## clean (110) surface of molybdenum, reaction MoF6 → MoF4* + F* + F* at a full inhibitor layer of butanal (bound by butanal → C4H7O* + ½ H2; 5.9 per nm²), lateral cell area: 1.54 nm²
r²SCAN+rVV10 results
remark: the inhibitors move aside, over an unknown barrier
Bader charge of the reacting F atom at the transition state: -0.73 e

## clean (0001) surface of ruthenium, reaction Ta(NtBu)(NMe2)3 → Ta(NtBu)(NMe2)2* + NMe2* (Ta(NtBu)(NMe2)3 = (tert-butylimido)tris(dimethylamido)tantalum) at a full inhibitor layer of butanethiol (bound by BuSH → C4H9S* + ½ H2; 5.7 per nm²), lateral cell area: 1.57 nm²
rev-vdW-DF2//r²SCAN+rVV10 results
remark: not checked against measurements; a surface atom is drawn up, over an unknown barrier; from a constrained structure, not a true saddle
transition-state energy (relative to the separated reactants): 6.94 eV
activation barrier (from the adsorbed state): 7.59 eV
shift of the transition-state energy by the inhibitor (inhibited less uninhibited surface, each at its best site): 9.85 eV

## bare W(110), reaction HfCl4 → HfCl3* + Cl* at a full inhibitor layer of acetone (bound by acetone → C3H5O* + ½ H2; 4.7 per nm²), 1.48 nm² cell
r²SCAN+rVV10 results
remark: not checked against measurements; the top may be a constrained point on the way into the layer
transition-state energy (relative to the separated reactants): -0.24 eV
shift of the transition-state energy by the inhibitor (inhibited less uninhibited surface, each at its best site): 2.78 eV

## TiN (100), bare, MoCl5 adsorbed on a full inhibitor layer of 1,2-ethanedithiol (bound by ethanedithiol → C2H5S2* + ½ H2; 3.4 per nm²), less one molecule per cell,, lateral cell area: 1.78 nm²
r²SCAN+rVV10 results
remark: the reference layer relaxed to a lower form
shortest distance from the molecule's Cl to the surface's Ti: 2.47 Å
shortest distance from the molecule's Mo to an inhibitor's S: 2.51 Å
height of the precursor's Mo above the undisturbed layer's top heavy atom: 0.3 Å
net Bader charge of the adsorbed molecule: -1.38 e

## amorphous HfO2 with 6.7 OH per nm², tetraisopropoxohafnium adsorbed on a full inhibitor layer of bis(dimethylamino)dimethylsilane (bound by SiMe2(NMe2)2 + H* → SiC4H12N* + C2H7N; 1.7 per nm²), less one molecule per cell,, 1.19 nm² cell
HSE06-D3(BJ)//r²SCAN+rVV10 results
remark: not checked against measurements; crowded by its periodic images; includes a rearrangement of the surface; one patch of a glass that a learned potential made
molecular adsorption energy (negative if bound): -1.98 eV

## amorphous SiO2 with 4.1 OH per nm², reaction [C8H17O3P]H* + Ru(EtCp)2 → [C8H17O3P]Ru(EtCp)* + EtCpH (Ru(EtCp)2 = bis(ethylcyclopentadienyl)ruthenium) at a full inhibitor layer of octylphosphonic acid (bound by OctPO3H2 + OH* → PC8H18O3* + H2O; 4.1 per nm²), less one molecule per cell,, 1.45 nm² cell, gas at 10 Pa
transition-state theory on HSE06-D3(BJ)//r²SCAN+rVV10 results
remark: not checked against measurements; one patch of a glass that a learned potential made; the reference layer relaxed to a lower form; the separated products may be too high; the slab has a lower form; with estimated vibrations
Arrhenius activation energy of desorption of the gaseous product (250 °C): 1.30 eV
log10 of the rate constant of desorption of the gaseous product in s⁻¹ (250 °C): 8.0

## native oxide of molybdenum, modeled as amorphous MoO$_{3}$ with 4.1 OH per nm², reaction MoCl5 → MoCl4* + Cl* at a full inhibitor layer of acetic acid (bound by AcOH + OH* → C2H3O2* + H2O; 4.1 per nm²), lateral cell area: 1.46 nm²
optB88-vdW//r²SCAN+rVV10 results
remark: not checked against measurements; a product has no bond to the surface, and might desorb; a structure isn't fully relaxed; may be too low, as electrons probably enter the slab's coarsely sampled conduction band; one patch of a glass that a learned potential made; the reference layer relaxed to a lower form
reaction energy (from the separated reactants to the adsorbed products): -1.59 eV

## wurtzite CoO(0001) with 5.7 bridging OH per nm² (a model of cobalt's native oxide), reaction [C4H9O3P]H* + Ru(EtCp)2 → [C4H9O3P]Ru(EtCp)* + EtCpH (Ru(EtCp)2 = bis(ethylcyclopentadienyl)ruthenium) at a full inhibitor layer of butylphosphonic acid (bound by BuPO3H2 → PC4H10O3* + H*; 2.8 per nm²), 1.40 nm² cell
r²SCAN+rVV10 results
remark: an unconfirmed saddle
Bader charge of the reacting O atom at the transition state: -1.42 e
Bader charge of the reacting H atom at the transition state: 0.45 e
Bader charge of the reacting Ru atom at the transition state: 0.78 e
Bader charge of the reacting C atom at the transition state: -0.20 e

## hexagonal La$_{2}$O$_{3}$(0001) surface with a hydroxyl density of 10.0 OH/nm², reaction [C6H6N]* + MoCl5 → Cl* + [C6H6N]MoCl4 at a full inhibitor layer of aniline (bound by aniline + OH* → C6H6N* + H2O; 3.3 per nm²), less one molecule per cell,, lateral cell area: 1.20 nm²
r²SCAN+rVV10 results
remark: the slab has a lower form; the surface has many forms, and lower ones may exist
reacting Mo-N distance at the transition state: 3.11 Å
reacting Cl-La distance at the transition state: 3.49 Å
reacting Mo-Cl distance at the transition state: 2.46 Å
reacting N-La distance at the transition state: 2.72 Å

## bare Co(0001), reaction Hf(NMe2)4 → C8H23HfN4* + H* (by C-H scission; Hf(NMe2)4 = tetrakis(dimethylamido)hafnium) at a full inhibitor layer of butanal (bound by butanal → C4H7O* + ½ H2; 6.1 per nm²), less one molecule per cell,, 1.47 nm² cell, gas at 10 Pa
transition-state theory on optB88-vdW//r²SCAN+rVV10 results
remark: not checked against measurements; a product has no bond to the surface, and might desorb; an unconfirmed saddle; the inhibitors move aside, over an unknown barrier; the reference layer relaxed to a lower form; with estimated vibrations
log10 of the reverse rate constant in s⁻¹ (250 °C): 4.8

## clean (111) surface of copper, reaction CCTBA → Co2(CO)5(C6H10)* + CO* (CCTBA = dicobalt hexacarbonyl tert-butylacetylene) at a full inhibitor layer of aniline (bound by aniline → C6H6N* + ½ H2; 5.4 per nm²), lateral cell area: 1.48 nm²
optB88-vdW//r²SCAN+rVV10 results
remark: not checked against measurements; a product has no bond to the surface, and might desorb; a surface atom is drawn up, over an unknown barrier
reaction energy (from the separated reactants to the adsorbed products): 0.92 eV

## NH$_{2}$/NH-terminated amorphous Si$_{3}$N$_{4}$ (4.3 NH$_{2}$/nm², 4.3 NH/nm²), Mo(C6H6)2 adsorbed on a full inhibitor layer of acetylacetone (enol) (bound by Hacac + NH2* → C5H7O2* + NH3; 3.4 per nm²), supercell area 1.16 nm², p$_{gas}$ = 10 Pa
transition-state theory on optB88-vdW//r²SCAN+rVV10 results
remark: not checked against measurements; a structure isn't fully relaxed; one patch of a glass that a learned potential made; the slab has a lower form; with estimated vibrations
log10 of the equilibrium fractional coverage by the intact molecule, ignoring reactions (250 °C): -6.0